Calculated properties

When rhombohedral CdPb<sub>4</sub>S<sub>2</sub>Se<sub>3</sub> in R3m (at p = 4 GPa) is calculated with r²SCANh, the computed minimum direct band gap is 0.907 eV.

We ran HSE06+D3 on tetragonal CSe<sub>2</sub> in P4<sub>2</sub>/mnm (remark: doubtful: it relaxed to a cell whose proportions differ from the given one's by over 8%) and found that its computed minimum direct band gap is 3.262 eV and its hole effective mass m<sub>h</sub>* harmonically averaged over directions is 0.937 m₀.

We ran r2SCAN meta-GGA on pre-perovskite TiPbO<sub>3</sub> in I4/m (uniaxially strained by -1.2% along [001]) and found that its computed minimum direct band gap is 2.678 eV.

We ran GW (G0W0@PBE) on cubic Na<sub>3</sub>SbSe<sub>4</sub> (at p = 6 GPa) and found that its computed minimum direct band gap is 1.703 eV.

We ran evGW0@r²SCAN on monoclinic In<sub>2</sub>Ge<sub>2</sub>O<sub>7</sub> in C2/m (at p = 9 GPa) and found that its computed minimum direct band gap is 4.826 eV. When In2Ge2O7 (C2/m) at ambient pressure is measured, the band gap is 4.43 eV.

When rhombohedral potassium lutetium telluride (KLuTe<sub>2</sub>) in R-3m is calculated with HSE06 hybrid DFT, the computed minimum direct band gap is 3.074 eV.

We ran HSE06+D3(BJ) on rhombohedral GaCuSTe in R3m and found that its computed minimum direct band gap is 1.319 eV.

We ran CAM-B3LYP on Rb3KZn2Pb2 in Pm (-2.25% biaxial strain in the (001) plane) and found that its computed minimum direct band gap is 2.965 eV.

We ran HSE06+D3(BJ) on trigonal Hf<sub>5</sub>S<sub>6</sub>Te<sub>4</sub> in P3m1 ((0001)-plane biaxial strain: +1.5%) and found that its computed minimum direct band gap is 0.779 eV.

We ran r2SCAN meta-GGA on trigonal Ga<sub>2</sub>SiGeO<sub>6</sub> in P31m (at p = 6 GPa) and found that its computed minimum direct band gap is 4.237 eV.

When trigonal sodium lanthanum arsenide (Na<sub>3</sub>LaAs<sub>2</sub>) in P-3m1 is calculated with GW (G0W0@HSE06), the computed minimum direct band gap is 2.262 eV.

When rhombohedral lithium tantalum oxide (Li<sub>7</sub>TaO<sub>6</sub>) in R3 (shear strain of +4.5% between the [11-20] and [1-100] directions) is calculated with WC, the computed minimum direct band gap is 4.732 eV.

We ran GGA-PBEsol on tetragonal barium titanium oxide (BaTiO<sub>3</sub>) in I4/m and found that its computed minimum direct band gap is 2.752 eV. Experimentally, BaTiO3 (tetragonal, P4mm) has a smallest direct gap of 3.05 eV (single crystal, 298 K, from k^2 extrapolation, optical absorption edge).

When Na2TiF6 in P-31m is calculated with HSE06 hybrid DFT, the computed minimum direct band gap is 7.129 eV.

We ran GGA-PBEsol on monoclinic strontium lanthanum silver selenide (SrLaAgSe<sub>3</sub>) in C2/m ((010)-plane biaxial strain: +1.5%) and found that its computed minimum direct band gap is 0.805 eV.

When trigonal Al<sub>2</sub>SeS in P-3m1 is calculated with GW (G0W0@PBE), the computed minimum direct band gap is 3.336 eV.

We ran r²SCAN+D3(BJ) on monoclinic SbAlCl<sub>6</sub> in C2/m ((010)-plane biaxial strain: -0.5%) and found that its computed minimum direct band gap is 3.917 eV.

We ran HSE06+D3 on rhombohedral COSe in R3m (lattice fixed to that of COS) and found that its computed minimum direct band gap is 5.292 eV, its G<sub>Hill</sub> is 4.38 GPa, its VRH Young's modulus is 11.26 GPa, its second-order elastic constant C<sub>11</sub> is 12.16 GPa, its second-order elastic constant C<sub>12</sub> is 5.19 GPa and its second-order elastic constant C<sub>13</sub> is 2.37 GPa.

We ran r²SCAN+D3(BJ) on monoclinic lutetium aluminum chloride (LuAlCl<sub>6</sub>) in C2 and found that its computed minimum direct band gap is 5.357 eV.

When rhombohedral Sr<sub>2</sub>TeCl<sub>2</sub> in R-3m is calculated with HSE06+D3, the computed minimum direct band gap is 3.901 eV, the G<sub>Hill</sub> is 8.71 GPa, the VRH Young's modulus is 22.35 GPa, the second-order elastic constant C<sub>11</sub> is 49.87 GPa, the second-order elastic constant C<sub>12</sub> is 14.14 GPa and the second-order elastic constant C<sub>13</sub> is 8.01 GPa.

When trigonal potassium silver platinum fluoride (KAgPtF<sub>6</sub>) in P312 ((0001)-plane biaxial strain: +2%) is calculated with B3LYP, the computed minimum direct band gap is 4.523 eV and the median energy of optical excitations is 10.55 eV.

When tetragonal Rb<sub>2</sub>TeCl<sub>4</sub>Br<sub>2</sub> in I4/mmm (lattice fixed to that of Cs<sub>2</sub>TeCl<sub>4</sub>Br<sub>2</sub>) is calculated with GGA-PBEsol, the computed minimum direct band gap is 2.529 eV.

When triclinic PdO<sub>2</sub>F<sub>2</sub> in P-1 (at p = 1 GPa) is calculated with HSE06+D3, the computed minimum direct band gap is 2.358 eV.

We ran GGA-PBEsol on Sr2Bi2O7 in C2/m and found that its computed minimum direct band gap is 1.086 eV.

When cubic cesium sodium ytterbium chloride (Cs<sub>2</sub>NaYbCl<sub>6</sub>) in Fm-3m is calculated with DSH (remark: 4f levels left out), the computed minimum direct band gap is 8.720 eV.

When MgCd3O4 in Pmmm (-1.5% biaxial strain in the (001) plane) is calculated with HSE06 hybrid DFT, the computed minimum direct band gap is 1.462 eV, the E<sub>strain</sub> is 4.484 meV/atom and the average of the two in-plane principal stresses (tension taken as positive) is -3.713 GPa.

When tetragonal AlGaNi<sub>2</sub>Mn<sub>2</sub>Ti<sub>2</sub> in P-4m2 is calculated with HSE06 hybrid DFT, the computed minimum direct band gap is 0.367 eV.

We ran HSE06 hybrid DFT on orthorhombic SiTe in Cmc2<sub>1</sub> (uniaxial ε_[001] = +1.5%, ε<sub>⊥</sub> = 0) and found that its computed minimum direct band gap is 0.889 eV.

When orthorhombic gallium indium arsenide (Ga<sub>2</sub>InAs<sub>3</sub>) in Cmc2<sub>1</sub> is calculated with r2SCAN meta-GGA, the computed minimum direct band gap is 0.477 eV.

We ran TASK on tetragonal indium gallium aluminum arsenide (In<sub>4</sub>Ga<sub>3</sub>AlAs<sub>8</sub>) in P-4m2 and found that its computed minimum direct band gap is 1.049 eV.

When C6H4ClNO in P21 (+2% biaxial strain in the (100) plane, other dimensions held) is calculated with DD-r²SCANH, the computed minimum direct band gap is 3.635 eV.

We ran MN12-SX on tetragonal MgK<sub>2</sub>Cl<sub>2</sub>I<sub>2</sub> in I4/mmm and found that its computed minimum direct band gap is 4.756 eV and its median energy of optical excitations is 9.070 eV.